Calculated properties

| Formula | System | Method | Remark | Result |
|---|---|---|---|---|
| non-crystalline In–Ga–Zn oxide with [In]:[Ga]:[Zn] = 2:1:1 | In atom (bonded to 5 O; 3.21 Å from the defect) at interstitial H (charge -1; as H on metal; nearest metals Zn at 1.5 Å, Ga at 2.1 Å, In at 2.6 Å, In at 3.2 Å and Ga at 3.5 Å) | DFT (r2SCAN) | such values missed their lab check, which had only other elements; a learned potential made the glass; usually not the lowest form at this charge | ¹¹⁵In nuclear quadrupole coupling constant (C_Q) -252 MHz; η (EFG) 0.58 |
| Co(MeCp)2 adsorbed on hydroxylated α-Al2O3(0001), with 15.3 bridging OH per nm² | non-dissociative adsorption, θ = 0.73 nm⁻² | HSE06-D3//r2SCAN+rVV10 | not checked against measurements | Ead (negative values indicate attraction to the surface) -0.90 eV |
| Chevrel-phase LuMo6Se8 | at the r2SCAN equilibrium geometry | r2SCAN with spin–orbit coupling + Boltzmann transport with a constant mean free path | not checked against measurements | three-axis average of the transverse orbital MR at a field-mean free path product of 100 T nm 1.0 %; three-axis average of the transverse orbital MR at a field-mean free path product of 1000 T nm 36 %; three-axis-averaged longitudinal orbital magnetoresistance at Bλ = 100 T·nm 0.64 %; three-axis-averaged longitudinal orbital magnetoresistance at Bλ = 1000 T·nm 25 % |
| HF adsorption complex on hydroxylated m-HfO2(-111) (2.3 terminal OH/nm², 2.3 bridging OH/nm², 2.3 H2O/nm²) | coverage 0.76 per nm², reacted: split into F (on Hf) and H (on O), 1 F-H bond opened | RPBE-D3//r2SCAN+rVV10 | not checked against measurements; other products may be lower | reactive adsorption energy from the gas (negative if exothermic) -1.40 eV |